Computed values

TiHf2N (space group #71) was studied in r2SCAN, where its heat of formation equals -1.02 eV atom⁻¹.
Within r²SCAN+U, Ni2AgKF6 (space group #123) is found to have a heat of formation of -2.26 eV atom⁻¹.